DFT results

With rev-vdW-DF2//r²SCAN+rVV10, we obtain for the reaction RuCp2 → C10H9Ru* + H* (by C-H scission; RuCp2 = bis(cyclopentadienyl)ruthenium) at a full inhibitor layer of ethanol (bound by EtOH → C2H5O* + ½ H2; 4.7 per nm²), less one molecule per cell, on clean copper (111) surface (in-plane cell area 1.48 nm²) (remark: not checked against measurements; an unconfirmed saddle; the inhibitors move aside, over an unknown barrier) a saddle-point energy relative to the isolated reactants of 1.25 eV, an E_a from the adsorbed state of 1.73 eV and a TS energy on the inhibited surface relative to that on the uninhibited surface, each at its best site of 0.79 eV.

Calculations on the first transition state in the aqueous cleavage of the Si-N bond of Si(OH)3-NH2 (a cluster model of silicon nitride) by water (helped by ethylenediamine) (3 further explicit waters, etchant at 1 mol/L, associative path; at this point: Si-O forms and H transfer) with B3LYP-D4/C-PCM yield an internuclear distance of the scissile Si–N bond to the leaving group of 1.917 Å, a magnitude of the imaginary vibrational frequency of 168 cm-1, a bond-forming Si–O distance of 2.265 Å and an angle between the incoming and leaving groups at the reaction center of 172 degrees.

Calculations on the reaction Ru(dmbd)(CO)3 → Ru(dmbd)(CO)2* + CO* (Ru(dmbd)(CO)3 = tricarbonyl(2,3-dimethylbutadiene)ruthenium) at a full inhibitor layer of pyridine (bound by pyridine → pyridine*; 2.5 per nm²) on clean ruthenium (0001) surface (in-plane cell area 1.57 nm², pressure of the gas 10 Pa) with transition-state theory on r²SCAN+rVV10 (remark: not checked against measurements; from a constrained structure, not a true saddle; other bonds change too; the inhibitors move aside, over an unknown barrier; the rate leaves out the wait in a deeper state, so may be far too fast; the top may be a constrained point on the way into the layer; with estimated vibrations) yield a log₁₀ of the net reaction rate per surface site (s⁻¹) at 150 °C, side reactions ignored of -17.6, a log₁₀ of the net reaction rate per surface site (s⁻¹) at 250 °C, side reactions ignored of -14.8 and a log₁₀ of the net reaction rate per surface site (s⁻¹) at 350 °C, side reactions ignored of -12.8.

With PBEsol ΔSCF on r²SCAN geometries, we obtain for a Si-on-Hf antisite (Si_Hf) in hafnon (HfSiO4) (charge 0, atom: Si with 5 O at 1.77 to 1.89 Å and 1 Si at 2.57 Å, part of the defect) (remark: such values missed their lab check; the frozen core may make Si's shifts 10 to 20% too large) a Si 2p core-level shift relative to the perfect crystal of 2.30 eV.